- orthorhombic Ti3O4F (Immm): r2SCAN width of the clear window above the lowest plasmon 2.11 eV, width of the hyperbolic range of photon energy 0.79 eV, chroma C* 20, lightness L* 76, redness a* -2, yellowness b* 19
- monoclinic Nd5CaP2S4 (C2/m): r2SCAN width of the clear window above the lowest plasmon 0.23 eV, width of the hyperbolic range of photon energy 0.00 eV, chroma C* 22, lightness L* 39, redness a* -6, yellowness b* -21
- tetragonal ZrY4N5 (I4/m): r²SCAN+rVV10 width of the clear window above the lowest plasmon 0.79 eV, width of the hyperbolic range of photon energy 0.00 eV, chroma C* 20, lightness L* 46, redness a* -7, yellowness b* -19
- cubic LaCaO2 (Fd-3m): r2SCAN width of the clear window above the lowest plasmon 0.00 eV, width of the hyperbolic range of photon energy 0.00 eV, chroma C* 53, lightness L* 62, redness a* -2, yellowness b* 52
- Ca5Y3Cu8O16 (P4/mmm): r2SCAN width of the clear window above the lowest plasmon 0.17 eV, width of the hyperbolic range of photon energy 1.54 eV, chroma C* 5, lightness L* 42, redness a* 3, yellowness b* -4
- trigonal Sc2NF2 (P-3m1): r2SCAN width of the clear window above the lowest plasmon 0.12 eV, width of the hyperbolic range of photon energy 1.79 eV, chroma C* 32, lightness L* 60, redness a* 31, yellowness b* 6
- cubic Zr6AlN8 (Fm-3m): r2SCAN width of the clear window above the lowest plasmon 0.26 eV, width of the hyperbolic range of photon energy 0.00 eV, chroma C* 12, lightness L* 39, redness a* 1, yellowness b* -12
- cubic Hf2ZnSe4 (Fd-3m): r2SCAN width of the clear window above the lowest plasmon 0.00 eV, width of the hyperbolic range of photon energy 0.00 eV, chroma C* 22, lightness L* 50, redness a* -5, yellowness b* -21
- Ho8Bi3O8Te (P4/mmm): r2SCAN width of the clear window above the lowest plasmon 0.72 eV, width of the hyperbolic range of photon energy 1.70 eV, chroma C* 41, lightness L* 45, redness a* 40, yellowness b* -8
- orthorhombic Sc3CO2 (Immm): r2SCAN width of the clear window above the lowest plasmon 0.37 eV, width of the hyperbolic range of photon energy 0.00 eV, chroma C* 19, lightness L* 46, redness a* -15, yellowness b* -13
- La2BiO2 (I4/mmm): r2SCAN width of the clear window above the lowest plasmon 0.63 eV, width of the hyperbolic range of photon energy 1.67 eV, chroma C* 32, lightness L* 45, redness a* 30, yellowness b* -9
- rhombohedral ZrCa2N2 (R-3m): r²SCAN+rVV10 width of the clear window above the lowest plasmon 0.00 eV, width of the hyperbolic range of photon energy 0.81 eV, chroma C* 23, lightness L* 57, redness a* 22, yellowness b* 4
- cubic La2Sb2O7 (Fd-3m): r2SCAN width of the clear window above the lowest plasmon 0.64 eV, width of the hyperbolic range of photon energy 0.00 eV, chroma C* 10, lightness L* 47, redness a* -6, yellowness b* 8
- orthorhombic Cu3K2Se3 (Cmcm): r²SCAN+rVV10 width of the clear window above the lowest plasmon 1.27 eV, width of the hyperbolic range of photon energy 1.47 eV, chroma C* 16, lightness L* 33, redness a* -2, yellowness b* -16
- Ca2CoH6 (Fm-3m): r2SCAN width of the clear window above the lowest plasmon 0.00 eV, chroma C* 22, lightness L* 39, redness a* -19, yellowness b* 11, least plasma energy over polarisations 0.54 eV
- tetragonal CuPbOSe (P4/nmm): r2SCAN width of the clear window above the lowest plasmon 0.45 eV, width of the hyperbolic range of photon energy 0.00 eV, chroma C* 13, lightness L* 44, redness a* -10, yellowness b* -7
- orthorhombic Sr2Te5F2 (Cmcm): r2SCAN width of the clear window above the lowest plasmon 0.00 eV, width of the hyperbolic range of photon energy 3.44 eV, chroma C* 1, lightness L* 86, redness a* 0.00, yellowness b* 1
- cubic Y3CaTe4 (Pm-3m): r²SCAN+rVV10 width of the clear window above the lowest plasmon 0.00 eV, width of the hyperbolic range of photon energy 0.00 eV, chroma C* 38, lightness L* 38, redness a* 35, yellowness b* -16
- orthorhombic AlNaK4P2 (Ibam): r2SCAN width of the clear window above the lowest plasmon 0.27 eV, width of the hyperbolic range of photon energy 0.73 eV, chroma C* 3, lightness L* 43, redness a* 3, yellowness b* 0.0
- rhombohedral Ac4AsS3 (R-3m): r2SCAN width of the clear window above the lowest plasmon 0.09 eV, width of the hyperbolic range of photon energy 0.00 eV, chroma C* 35, lightness L* 42, redness a* 35, yellowness b* 1
- Ti4Ge2N7 (P-3m1): r2SCAN width of the clear window above the lowest plasmon 0.00 eV, width of the hyperbolic range of photon energy 0.51 eV, chroma C* 17, lightness L* 43, redness a* 8, yellowness b* -15
- Ruddlesden-Popper RuBa2O4: r2SCAN width of the clear window above the lowest plasmon 0.83 eV, width of the hyperbolic range of photon energy 0.89 eV, chroma C* 7, lightness L* 52, redness a* -7, yellowness b* 0.0
- tetragonal InCa4O5 (I4/m): r2SCAN width of the clear window above the lowest plasmon 1.94 eV, width of the hyperbolic range of photon energy 1.49 eV, chroma C* 7, lightness L* 38, redness a* 3, yellowness b* -6
- cubic perovskite NbBaO3 (Pm-3m): r2SCAN width of the clear window above the lowest plasmon 0.57 eV, width of the hyperbolic range of photon energy 0.00 eV, chroma C* 77, lightness L* 49, redness a* 69, yellowness b* 33
- Ba5Bi6O18 (P1): r2SCAN width of the clear window above the lowest plasmon 0.37 eV, width of the hyperbolic range of photon energy 0.61 eV, chroma C* 6, lightness L* 43, redness a* -3, yellowness b* -5
- Cu3SiS4 (I-42m): r2SCAN width of the clear window above the lowest plasmon 0.00 eV, width of the hyperbolic range of photon energy 0.00 eV, chroma C* 10, lightness L* 45, redness a* 1, yellowness b* -10
- hexagonal C14H3F4 (P-6): r2SCAN width of the clear window above the lowest plasmon 1.20 eV, width of the hyperbolic range of photon energy 1.45 eV, chroma C* 22, lightness L* 24, redness a* 8, yellowness b* -20
- orthorhombic WSrO2N (Pmma): r2SCAN width of the clear window above the lowest plasmon 1.50 eV, width of the hyperbolic range of photon energy 0.48 eV, chroma C* 34, lightness L* 64, redness a* 20, yellowness b* 28
- tetragonal ThBiY2O4 (P4/mmm): r2SCAN width of the clear window above the lowest plasmon 0.76 eV, width of the hyperbolic range of photon energy 1.66 eV, chroma C* 34, lightness L* 42, redness a* 33, yellowness b* -10
- tetragonal AlSb2O6 (P42/mnm): r2SCAN width of the clear window above the lowest plasmon 2.16 eV, width of the hyperbolic range of photon energy 0.00 eV, chroma C* 16, lightness L* 25, redness a* -2, yellowness b* -16
- CaLa2Bi2HfO4 (Amm2): r2SCAN width of the clear window above the lowest plasmon 0.00 eV, width of the hyperbolic range of photon energy 1.59 eV, chroma C* 20, lightness L* 49, redness a* 17, yellowness b* -9
- cubic Ti7AlN8 (Fm-3m): r2SCAN width of the clear window above the lowest plasmon 0.00 eV, width of the hyperbolic range of photon energy 0.00 eV, chroma C* 58, lightness L* 83, redness a* 1, yellowness b* 58